Calculated properties

Compound, Symmetry, System, Method, Remark, Surface energy γ [J m⁻²], observed
Ru-Co-Al compound RuCo3Al4, "P4/mmm, #123", "(110) surface, 8.1 Å thick layer", SevenNet-0 (machine-learned potential), -, 2.2, -
ZrTiSi4, F222, "(110) surface, 4.2 Å film", r2SCAN meta-GGA, doubtful: it includes the strain energy of another functional's geometry, 1.8, -
B20 NiSi, P213, "(001) surface, 9.0 Å film", PET-OMat-S (machine-learned potential), -, 0.8, -
zirconium titanium oxide (ZrTiO4), "P2_12_12, #18", "(010) surface, 10.3 Å thick layer", LAK, doubtful: it includes the strain energy of another functional's geometry, 1.4, -
rock salt TaC, "Fm-3m, #225", "(001) surface, 6.7 Å thick layer", CHGNet 0.3.0 (machine-learned potential), -, 0.7, TaC (phase not stated): mean surface energy 1.29 J/m² (1373 K)
Fe-Ni compound Fe3Ni2, "R-3m, #166", "(10-11) surface, 9.9 Å thick layer", DFT (PBEsol), -, 2.7, -
MgGeAs2, Pna21, "(010) surface, 12.6 Å film", SCAN, doubtful: it includes the strain energy of another functional's geometry, 0.6, -
WMoN2, Imm2, "(100) surface, 7.2 Å film", optB88-vdW, doubtful: it includes the strain energy of another functional's geometry, 2.2, -
zirconium tantalum carbide (ZrTa2C3), "P-3m1, #164", "(10-10) surface, 11.0 Å thick layer", vdW-DF-cx, doubtful: it includes the strain energy of another functional's geometry, 4.2, -
copper chromium selenide (CuCrSe2), "R3m, #160", "(11-20) surface, 3.7 Å thick layer", vdW-DF2, doubtful: it includes the strain energy of another functional's geometry, 0.3, -
magnesium iron oxide (MgFeO2), "R-3m, #166", "(11-20) surface, 8.9 Å thick layer", DFT (PBEsol), -, 1.7, -
LuScSbBi, R3m, "(11-20) surface, 8.6 Å film", DFT (PBE), -, 0.9, -
ZrHfN2, P4/mmm, "(110) surface, 9.1 Å film", DFT (PBEsol), -, 1.7, -
calcium manganese cobalt phosphide (CaMnCoP2), "I-4m2, #119", "(100) surface, 3.8 Å thick layer", PET-OMat-S (machine-learned potential), -, 1.4, -
bcc Au, -, "(111) surface, 17.8 Å thick layer", r2SCAN meta-GGA, doubtful: it includes the strain energy of another functional's geometry, 1.0, Au (Fm-3m): mean surface energy 1.41 J/m² (near melting point)
Sc2S2Se, I-4m2, "(100) surface, 5.7 Å film", PET-OMAD-S (machine-learned potential), -, 0.6, -